Computed values

Task: estimate the GFN1-xTB (tight binding) result for Sn₂Si₃ in Imm2 (+2.25% shear strain between [100] and [001]).
Answer: energy relative to the unstrained cell 1.419 meV/atom and shear stress 0.757 GPa

Task: estimate the GGA-PBEsol result for Fe3NiB4 in Imm2.
Answer: magnetic moment 0.42 μB/atom

Task: estimate the GGA-PBE result for Sn₂Si₄C₅Ge in Pm.
Answer: density of states within about 0.4 eV of the Fermi level 0.086 states/eV per atom

Q: What does PBE+U give for CrGa₂Sr₃O₈ in P2₁?
A: The volume is 13.1 Å³/atom.